{"compound": "La2Cu2Ga", "space_group": "Immm", "system": "(001) surface", "method": "r2SCAN", "r²SCAN adsorption energy E_ads of molecularly adsorbed H2O [eV]": -0.85}
{"compound": "Ce4Sn3O4", "space_group": "Amm2", "method": "r2SCAN", "volume [Å^3/atom]": 22}